Benchmark for RhPSe (P213)

Density
- calculated, DFT-r2SCAN: 7.15 g/cm³
- calculated, DFT-HSE06: 7.294 g/cm³
- calculated, r2SCAN+rVV10: 7.21 g/cm³
- calculated, r2SCANh: 7.23 g/cm³
- expt.: 7.26 g/cm³ (pyrite type, 298 K, ordered, X-ray density)

Lattice constant a
- calculated, DFT-HSE06: 5.781 Å
- calculated, DFT-r2SCAN: 5.825 Å
- expt.: 5.795 Å (pyrite type, 298 K, ordered)